{"compound": "CHCHC adsorbed on Ni-terminated δ-Ni2Si(100) (axes b < a < c)", "method": "r2SCAN+rVV10//rev-vdW-DF2", "remark": "the same calculation in rev-vdW-DF2 missed its lab check", "ΔEf [CH4(g)/H2(g) reference] [eV]": 3.88}
{"compound": "Al8Mo3", "space_group": "C2/m", "system": "missing Mo atom, cell with β = 101°", "method": "RPBE + transition-state theory with r2SCAN vibrations", "remark": "the same calculation in r2SCAN missed its lab check on diffusion in compounds; a lower path may exist; uses lower magnetic states in which it wasn't relaxed; the path runs obliquely to this direction", "log10 of the defect diffusion coefficient along the a axis in cm²/s at 300 °C": -35.8}
{"compound": "(10-14) MgCl2", "system": "ligand transfer Cl* + Sn(acac)2 → acac* + SnCl(acac), which hands acac to a top Mg atom (originally bonded to 5 Cl), 1.56 nm² cell", "method": "HSE06-D3(BJ)//r2SCAN+rVV10", "remark": "r2SCAN+rVV10 missed its lab check on barriers; a lower path may exist", "ΔE‡ relative to the adsorbed state [eV]": 0.55, "energy of the TS referenced to the separated reactants [eV]": -1.24, "activation energy of the reverse reaction, measured from an intermediate [eV]": 0.41, "overall energy barrier, desorption included (largest energy rise from any state to any later state) [eV]": 1.13}
{"compound": "cubic diindium trioxide", "system": "F_i diffusion, path: the lowest for long-range travel, charge -1", "method": "HSE", "remark": "not checked against measurements", "ΔP_min, lowest principal value of the transition-state elastic dipole tensor less the orientational average of the ground-state one (P > 0 for expansion) [eV]": -3.1, "middle eigenvalue of ΔP = P_saddle − ⟨P_ground state⟩, with ⟨ ⟩ the average over orientations (positive for lattice expansion) [eV]": 0.5, "largest eigenvalue of ΔPij = Pij(saddle) − ⟨Pij(ground state)⟩ averaged over orientations (positive for lattice expansion) [eV]": 6.6}
{"compound": "surface reaction AlCl(ads) → Al(ads) + Cl(ads) on Ir(111)", "method": "harmonic transition-state theory on optB88-vdW//rev-vdW-DF2", "remark": "the same calculation in rev-vdW-DF2 missed its lab check on barriers", "decadic logarithm of the forward rate coefficient in s⁻¹ at 200 °C": -1.5, "decadic logarithm of the forward rate coefficient in s⁻¹ at 300 °C": 0.9, "decadic logarithm of the forward rate coefficient in s⁻¹ at 400 °C": 2.6, "300 °C reverse rate constant per site at unit coverages, log10(k/s⁻¹)": 11.1, "log10 of the reaction probability per gas-surface collision at 300 °C": 0.0}
{"compound": "the aqueous equilibrium [SiO(OH)3]⁻ + C2H5NO2 ⇌ [Si(C2H4NO2)(OH)4]⁻", "system": "ligand, in any protonation state: glycinate", "method": "DLPNO-CCSD(T)/CBS//B3LYP-D4 plus ωB97M-V/SMD solvation with no outer waters", "remark": "not checked against measurements, and ωB97M-V/SMD's mean absolute error on binding constants is 8.1 log units", "base-10 logarithm of the equilibrium constant at 25 °C": -1.3}
{"compound": "SiFI2* → SiFI* + I* on Ni/Si-terminated NiSi(111)", "method": "rev-vdW-DF2", "breaking Si-I bond distance at the TS [Å]": 3.30, "absolute value of the transition-state imaginary frequency, frozen slab [cm⁻¹]": 73, "net adsorbate charge at the transition state from Bader analysis [e]": -0.21, "E_ZPE(TS) − E_ZPE(IS) [eV]": -0.01}
{"compound": "beta-trisilicon tetranitride", "system": "P substituting for Si, charge 0, spin 1/2, about C1 symmetry, nucleus: Si with 4 N at 1.73 to 1.79 Å, 2.59 Å from the atom with the most spin", "method": "DD-PBE0 on HSE06 geometries", "remark": "this charge is never the stable one; the isotropic part lacks core polarization", "²⁹Si isotropic hyperfine coupling constant [MHz]": 1.08, "silicon-29 dipolar hyperfine coupling constant (A∥ − A_iso)/2 [MHz]": -8.42}
{"compound": "polar orthorhombic ZrO2 (space group Pca2_1) with 6.25% of the cations replaced by Sc and 3.12% of the anions replaced by F", "system": "stress-free, one quasi-random Zr30Sc2O62F2 cell", "method": "HSE06 on r2SCAN+rVV10 geometries", "remark": "not checked against measurements", "computed Eg (counting any defect levels) [eV]": 5.53}
{"compound": "SnCl4 on an initially clean (110) surface of NiAl", "system": "coverage 1.08 per nm², intact", "method": "r2SCAN+rVV10", "remark": "partly dissociated, with a bond stretched by over 18%; at best metastable, as a reacted form is lower in r2SCAN+rVV10", "Bader net charge on the adsorbed molecule or its fragments [e]": -2.16, "Φ(with adsorbate) − Φ(without adsorbate) [eV]": 0.38}
{"compound": "model 2 of the SiO2/Si(001) interface", "system": "O atom (bonded to 2 Si at 1.63 to 1.66 Å with an angle of 141°; 2.9 Å from the defect's centre; 0.7 Å into the Si from the interface) at interstitial H (charge 0; spin moment 1 μB; 0.1 Å into the Si from the interface) in a stack", "method": "r2SCAN ΔSCF on HSE06 geometries", "remark": "atoms' shifts narrowly missed their lab check; one small model of the interface; the mean of any spin-split line", "O 1s core-level shift relative to the same atom in the defect-free structure [eV]": 0.02}
{"compound": "near-interface oxygen vacancy in a-SiO2/a-InGaZnO4, structural model 2", "system": "1.3 Å into the amorphous InGaZnO4 from interface 2", "method": "TASK", "remark": "one site in one model; shallow levels aren't counted; a lower structure may be missing", "stable charge state at the a-InGaZnO4 VBM [e]": 2, "stable charge state at the CBM of amorphous InGaZnO4 [e]": 0.00}
{"compound": "the gas-phase reaction AlH2(OEt) → AlH2 + OEt", "method": "CCSD(T)//PBE0-D3(BJ)", "remark": "not checked against measurements", "bond dissociation enthalpy at 298 K [kJ/mol]": 489.1}
{"compound": "amorphous Ga-Zn-O with Ga:Zn = 1:2", "system": "Ga atom (with a share of the trapped electrons; neighbours O at 1.86, 1.89 and 1.97 Å; nearest metal Zn at 2.35 Å; 3.22 Å from the defect) at an O vacancy holding one H (charge -1; as H on metal; the missing O was bonded to 2 Ga and 1 Zn; nearest metals Zn at 1.6 Å, Ga at 1.8 Å, Zn at 3.0 Å, Ga at 3.2 Å and Zn at 3.3 Å)", "method": "r²SCAN", "remark": "a learned potential made the glass; metals trap two of the electrons, and in HSE06 such forms are almost never as stable as charge +1", "defect-induced increase in the s-electron population of the atom's sphere": 0.13}
{"compound": "uncovered (0001) face of cobalt", "system": "surface Co atom (bonded to 9 Co, and to Cl of the adsorbate; level with the adsorbate-free surface's top heavy atom; one of 3 alike) beside reacted MoO2Cl2 (split into ClMoO2 (on Co) and Cl (on Co)), coverage 1.19 per nm²", "method": "PBEsol ΔSCF on r2SCAN+rVV10 geometries", "remark": "its lab check passed, but had no case like this; other products may be lower; about the mean of a spin-split line", "Co 2p3/2 CLS relative to the substrate component [eV]": -0.21}
{"compound": "conversion of [VO2(H2O)4]⁺ plus C6H8O7 to [VO(C6H7O7)(OH)(H2O)]⁺ plus 3 H2O in aqueous medium", "system": "ligand, in any protonation state: citrate", "method": "PBE0-D3(BJ)/SMD//B3LYP-D4 with no outer waters", "remark": "not checked against measurements, and ωB97M-V/SMD's mean absolute error on binding constants is 8.1 log units", "base-10 logarithm of the equilibrium constant at 25 °C": 5.0}
{"compound": "h-boron nitride", "space_group": "P63/mmc", "system": "C substituting for N, at the measured lattice, charge 0, spin 1/2, about D3h symmetry, nucleus: B with 3 N at 1.45 Å, 3.32 Å from the atom with the most spin, mean of 2 alike", "method": "PBEsol on HSE06 geometries", "¹¹B Fermi contact term A_iso [MHz]": 0.33, "dipolar hyperfine coupling T of ¹¹B (A∥ = a_iso + 2T) [MHz]": 0.56, "CQ(¹¹B) [MHz]": 3.46, "site spin magnetisation (Voronoi-cell integration) [electrons]": 0.005}
{"compound": "hafnium zirconate", "space_group": "P-1", "system": "Mg substituting for Zr, an ordered alloy", "method": "HSE", "shortest Mg–O separation, defect charge -2 [Å]": 2.03, "displacement of Mg from the lattice site in charge state -2 [Å]": 0.09}
{"compound": "the reaction CH2NH2* → CHNH2* + H* on Si-terminated NiSi2(111)", "method": "harmonic transition-state theory on RPBE//rev-vdW-DF2", "decadic logarithm of the forward rate coefficient in s⁻¹ at 200 °C": -0.3, "decadic logarithm of the forward rate coefficient in s⁻¹ at 300 °C": 2.0, "decadic logarithm of the forward rate coefficient in s⁻¹ at 400 °C": 3.7, "300 °C reverse rate constant per site at unit coverages, log10(k/s⁻¹)": 7.4}
{"compound": "amorphous Al2O3 with 7.2×10¹⁴ OH/cm²", "system": "reaction OH* + aniline → NHPh* + H2O, 1.11 nm² cell, gas at 10 Pa", "method": "transition-state theory on ωB97M-V//r2SCAN+rVV10", "remark": "not checked against measurements; one patch of a glass that a learned potential made; the slab has a lower form", "Ea for desorption of the gaseous product (Arrhenius, 250 °C) [eV]": 0.47, "base-10 logarithm of the product desorption rate constant in s⁻¹ at 250 °C": 11.2}
{"compound": "gas-phase reaction AsH2(tBu) → AsH + isobutane", "method": "CCSD(T)//PBE0-D3(BJ)", "remark": "not checked against measurements; the products need a change of spin", "ΔH‡ (298 K), one step [kJ/mol]": 201.8}
{"compound": "V_O near the a-Al2O3/a-InGa3Zn2O8 interface", "system": "2.8 Å into the amorphous InGa3Zn2O8 from interface 2, at a site bonded to 3 Ga + 1 Zn", "method": "HSE", "remark": "one site in one model", "net spin moment of the cell at charge +2 [Bohr magnetons]": 0.00, "d_min(Zn-Ga) across the vacancy, q = +2 [Å]": 3.73}
{"compound": "gaseous SiHI", "system": "name: iodosilylene", "method": "CCSD(T)//ωB97X-D3(BJ)", "remark": "not checked against measurements", "vertical electron affinity (VEA) [eV]": 1.27, "EA_ad [eV]": 1.48, "vertical detachment energy of the anion [eV]": 1.54}
{"compound": "free-standing (110) slab of polar orthorhombic (Pca21) HfO2 with 3 cation layers", "system": "polar axis c, bare", "method": "PBEsol on r2SCAN+rVV10 geometries", "remark": "not checked against measurements; it may have no barrier to the lower form; only metastable", "surface energy (mean of both faces) [J/m2]": 1.90, "relative energy with the bulk monoclinic (P21/c) phase set to zero [meV per cation]": 1503.4, "magnitude of the vacuum potential step across the slab [eV]": 0.01}
{"compound": "Zn at the Σ13 (31-40)[0001] symmetric tilt grain boundary in hcp Ru", "system": "substituting for Ru 0.6 Å from the boundary plane, one solute atom per 0.83 nm²", "method": "r²SCAN", "remark": "this method missed its lab check", "energy change on moving the solute from a substitutional site in bulk Ru to the segregation site [eV]": -0.76}
{"compound": "Σ5 (310)[001] symmetric tilt grain boundary in bcc Nb", "method": "LAK + Landauer transport", "remark": "the same calculation in r2SCAN missed its lab check", "areal resistance [fΩ m²]": 0.557, "mean electron reflectivity [%]": 51.4, "Landauer conductance per unit area [×10¹⁵ S/m²]": 0.9231}
{"compound": "tantalum(III) nitride", "space_group": "P-6m2", "system": "Al substituting for N", "method": "PBEsol on r2SCAN geometries", "remark": "not checked against measurements; may not be converged with the cell's size", "heat of solution of aluminum (references: bulk Al, N2) [eV]": 9.71}
{"compound": "N_O in a stack of (010)-oriented m-HfO2 between (111)-oriented Pt electrodes", "system": "9.7 Å from the electrode's outer plane at interface 1, in the monoclinic HfO2, at a site bonded to 3 Hf, 9.4×10¹³ per cm²", "method": "r²SCAN", "remark": "one site in one model; not checked against measurements", "defect formation energy at the electrode Fermi level, referenced to N2 and O2 molecules [eV]": 4.58}
{"compound": "aqueous half-reaction [Cu(CHO2)(H2O)5]⁺ + e⁻ ⇌ [Cu(CHO2)(H2O)2] + 3 H2O", "system": "ligand, in any protonation state: formate", "method": "LC-ωPBE-D3(BJ)/SMD//B3LYP-D4 with no outer waters and a literature proton hydration energy", "remark": "the same calculation in ωB97M-V/SMD missed its lab check; the method's mean absolute error on like measurements is 0.44 V", "standard reduction potential E° versus the standard hydrogen electrode [V]": 0.67}
{"compound": "CaSi", "space_group": "Cmcm", "system": "0.2 at.% excess Ca", "method": "RPBE + dilute-defect thermodynamics", "remark": "the same calculation in r2SCAN missed its lab check on diffusion in compounds", "Q_eff (E_f + Em) for diffusion via Ca vacancies, ∥ a, 300 °C [eV]": 3.62, "Q_eff (E_f + Em) for diffusion via Ca interstitials, ∥ a, 300 °C [eV]": 3.15}
{"compound": "P–Cr pair (neutral atoms, isolated)", "system": "lowest electronic state found, relative to the separate atoms", "method": "scalar-relativistic r2SCAN", "remark": "not checked against measurements", "interaction energy at a separation of 1.8 Å [eV]": -1.086, "interaction energy at a separation of 2 Å [eV]": -2.113}
{"compound": "amorphous SiO2 with 4.1×10¹⁴ OH/cm²", "system": "reaction O-[C4H12NSi]* + Hf(OiPr)4 → O-Hf(OiPr)3* + [C4H12NSi]OiPr (Hf(OiPr)4 = tetraisopropoxohafnium) at a full inhibitor layer of bis(dimethylamino)dimethylsilane (bound by SiMe2(NMe2)2 + H* → SiC4H12N* + C2H7N; 2.1 per nm²), 1.45 nm² cell", "method": "r2SCAN+rVV10", "remark": "an unconfirmed saddle; one patch of a glass that a learned potential made; the slab has a lower form", "Bader partial charge on the reacting Si atom in the transition-state structure [e]": 3.09, "Bader partial charge on the reacting Hf atom in the transition-state structure [e]": 2.66}